DFT results

When an unsupported 3-cation-layer slab model of the brookite TiO2 (111) surface (indexed on a 9.2 × 5.4 × 5.1 Å cell, bare) is calculated with r2SCAN+rVV10 (remark: this method missed its lab check), the cation layer 1–2 spacing change vs. bulk (layer 1 at surface, avg. of both sides) is -0.2 %.
We ran DFT-r2SCAN on a Ga atom (with a share of the trapped electrons; neighbours O at 1.88, 1.97 and 1.99 Å; nearest metal Ga at 2.67 Å; 1.55 Å from the defect) at an O vacancy (charge 0; the missing O was bonded to 3 Ga; nearest metals Ga at 1.5 Å, Ga at 1.6 Å, Ga at 2.2 Å, Ga at 3.4 Å and Ga at 3.5 Å) in glassy Ga2O3 (remark: not checked against measurements; a learned potential made the glass; with the core hole its sign may differ) and found that its ΔEB(Ga 1s, initial state) with respect to the pristine-film Ga average is -0.14 eV and its initial-state Ga 1s core-level binding energy shift relative to the same atom in the defect-free structure is -0.25 eV.
We ran optB88-vdW//PBE0-D3(BJ) on the gas-phase reaction Al(hfac)Cl2 → Al(hfac)Cl + Cl (hfac: hexafluoroacetylacetonate) (remark: not checked against measurements) and found that its ΔH_rxn at 298 K is 430.7 kJ mol⁻¹.
We ran optB88-vdW//rev-vdW-DF2 on atomic I adsorbed on Si-terminated hexagonal MoSi2(10-11) (remark: the same calculation in rev-vdW-DF2 missed its lab check on binding energies; the surface itself rearranges) and found that its harmonic Gibbs free energy of adsorption at 10 Pa and 200 °C is -1.65 eV, its harmonic Gibbs free energy of adsorption at 10 Pa and 300 °C is -1.45 eV and its harmonic Gibbs free energy of adsorption at 10 Pa and 400 °C is -1.24 eV.
When Si substituting for one Ir atom at a depth of 0.3 Å in Al/Ir-terminated IrAl(110) is calculated with rev-vdW-DF2 (remark: this method missed its lab check on pure metals), the E_f(Si_Ir) with respect to solid Si and Ir is 0.80 eV and the E_segr from a like site at 4.4 Å depth to this site (negative if exothermic) is -2.16 eV.
We ran DFT (LDA) on oxygen-deficient ferroelectric o-phase ZrO2 (Pca2_1), uncompensated, O-site vacancy fraction 1.56% (stress-free, Zr32O63 cell, uniform polarization reversal with oxygen crossing the cation planes, through Pbcm) (remark: the same calculation in r2SCAN+rVV10 missed its lab check; real films switch at far lower fields) and found that its homogeneous-switching coercive field from the path's steepest slope, forward is 13.4 MV/cm and its ideal coercive field from the steepest point of the switching energy profile, backward is 13.5 MV/cm.
We ran RPBE//rev-vdW-DF2 on the reaction Al(CH2CHCH2)(N(CH3)2)* → Al(N(CH3)2)* + CH2CHCH2* on Al/Co-terminated CoAl(110) (remark: the top lies below the separated reactants or products) and found that its activation energy (Ea) relative to the adsorbed reactant state is -0.01 eV.
When amorphous indium zinc oxide (In:Zn = 2:1 in atomic ratio) with interstitial oxygen (at a site where it rests at charge 0 as a peroxide ion, with O bonded to In at 2.22 Å, In at 2.25 Å, and O bonded to In at 2.22 Å, In at 2.31 Å, Zn at 2.40 Å) is calculated with DFT-HSE06 (remark: a learned potential made the glass; not checked against measurements, and a related check on crystals missed; the RPA puts such levels lower in energy; one site in one model), the charge-state transition level (0/−2) under the CBM is 0.57 eV.
We ran ωB97M-V//ωB97X-D3(BJ) on the gas-phase dissociation GeMe2Et⁺ → GeMe2⁺ + C2H5 (remark: not checked against measurements) and found that its energy change on dissociation at 0 K is 3.52 eV.
When the reaction O-H* + HfCl4 → O-HfCl3* + HCl on amorphous InGaZnO4 film surface with an areal OH density of 6.9/nm² (1.16 nm² cell, gas at 10 Pa) is calculated with transition-state theory on r2SCAN+rVV10 (remark: not checked against measurements; one patch of a glass that a learned potential made; the slab has a lower form), the Arrhenius activation energy for product desorption into the gas phase at 250 °C is 0.42 eV, the log₁₀ of the Arrhenius prefactor for desorption of the gaseous reaction product, in s⁻¹, at 250 °C is 15.2 and the 250 °C desorption rate constant of the gaseous product, as log10(k/s⁻¹) is 11.1.
We ran rev-vdW-DF2 with HSE06 band edges on B on Sb's site in zinc-blende InSb (space group F-43m) (with the pure elements as reservoirs) (remark: an unsure finite-size correction; not checked against measurements) and found that its defect formation energy at mid-gap is 2.44 eV and its stable charge state q at midgap EF is -2 e.
We ran transition-state theory on r2SCAN+rVV10 on the reaction Hf-O + CH3OH → Hf-OCH3 + H-O of one molecule with one Hf-O bond in HfO2 with an amorphous structure (at one 2.4 Å bond picked for a low transition state, with the attacked Hf bonded to 6 O, and the leaving O to 4 Hf at angles of 88°, 122° and 132° to the bond) (remark: not checked against measurements; a learned potential made the glass; other bonds change too; may be several orders of magnitude too high; the search is unsure in glasses with a metal; the attacked bond doesn't fully break; no tunnelling or back reaction) and found that its log10 of the rate constant in s⁻¹ from the pre-reaction complex at 25 °C is -0.8 and its base-10 logarithm of the per-bond reaction rate in s⁻¹ under equilibrium with the gas phase (p = 1 bar, T = 25 °C) is -9.3.